r²SCAN gives a random wurtzite Zn0.833Mg0.167O alloy an average net Bader charge of Zn of 1.28 e, an average net Bader charge of Mg of 1.74 e and an average net Bader charge of O of -1.36 e.

scalar-relativistic PBE0 gives an isolated system of one neutral boron atom and one neutral magnesium atom (lowest electronic state found, head-on collision, by centre-of-mass energy) (remark: not checked against measurements) a minimum interatomic separation R_min in a collision at 1000 eV of 0.2473 Å and a minimum interatomic separation R_min in a collision at 3000 eV of 0.133 Å.

r²SCAN gives an oxygen vacancy in a TiN(111)/m-HfO2(001)/TiN(111) electrode stack (7.4 Å from the electrode's outer plane at interface 1, in the monoclinic HfO2, at a site bonded to 3 Hf, 6.3×10¹³ per cm²) (remark: one site in one model; not checked against measurements) a formation energy with EF at the electrode Fermi level, relative to O2 molecules of 6.80 eV, an electrode scavenging energy for this O, substituting an interior N that is pushed to or towards the interface, negative if favorable of 6.72 eV, a ΔE(O at this site + existing V_N in electrode → O on the N site), negative if downhill of 1.96 eV and an O transfer energy from this site to the nearer interface (negative = favourable) of 1.45 eV.

r2SCAN on r2SCAN+rVV10 geometries predicts that an O atom (bonded to C, and to 2 Mo of the surface) of intact adsorbed hexafluoroacetylacetone (enol) on bare Mo(110) slab (coverage 0.89 per nm²) has a Bader effective charge of oxygen in the ground state of -1.15 e, an atoms-in-molecules (AIM) charge on O with the core vacancy present and its charge counted of -0.74 e and a screening electrons gained by the adsorbate with the core hole (Bader count, which overstates charge transfer) of 0.67.

rev-vdW-DF2 predicts that ethylcyclopentadienyl on the Rh(211) surface (1.07 nm² cell) (remark: not checked against measurements) has an average formation energy per adsorbate at a coverage of 0.9 nm⁻², relative to gas-phase CH4 and H2 of 4.40 eV, an average formation energy per adsorbate at a coverage of 1.9 nm⁻², relative to gas-phase CH4 and H2 of 4.46 eV, an average formation energy per adsorbate at a coverage of 2.8 nm⁻², relative to gas-phase CH4 and H2 of 4.80 eV and an average formation energy per adsorbate at a coverage of 3.7 nm⁻², relative to gas-phase CH4 and H2 of 5.44 eV.

DD-PBE0 predicts that interstitial oxygen in amorphous InGaZnO4 (at a site where it rests at charge 0 as a peroxide ion, with O bonded to Ga at 1.88 Å, Zn at 2.07 Å, and O bonded to Zn at 2.00 Å, Zn at 2.22 Å, Fermi level at the conduction band minimum, against ½O2) (remark: a learned potential made the glass; not checked against measurements, and a related check on crystals missed; one site in one model) has an E_form, charge state 0 of 1.17 eV.

scalar-relativistic Hartree-Fock gives an isolated pair of neutral Rh and Hg atoms (lowest electronic state found, head-on collision, by centre-of-mass energy) (remark: not checked against measurements) a minimum interatomic separation R_min in a collision at 1 eV of 2.376 Å, a minimum interatomic separation R_min in a collision at 3 eV of 2.133 Å, a minimum interatomic separation R_min in a collision at 10 eV of 1.848 Å, a minimum interatomic separation R_min in a collision at 30 eV of 1.563 Å, a minimum interatomic separation R_min in a collision at 100 eV of 1.251 Å and a minimum interatomic separation R_min in a collision at 300 eV of 0.991 Å.

binary-encounter-Bethe (BEB) theory on Hartree-Fock orbitals with an ωB97M-V threshold predicts that gaseous NbF5(AsH3) (name: (arsine)pentafluoroniobium) (remark: not checked against measurements; Hartree-Fock's electronic state may differ from DFT's) has an electron-impact ionisation rate coefficient for Maxwellian electrons at kT = 2 eV of 6.6e-17 m³/s, an electron-impact ionisation rate coefficient for Maxwellian electrons at kT = 3 eV of 7.8e-16 m³/s, an electron-impact ionisation rate coefficient for Maxwellian electrons at kT = 5 eV of 7.5e-15 m³/s and an electron-impact ionisation rate coefficient for Maxwellian electrons at kT = 10 eV of 5.4e-14 m³/s.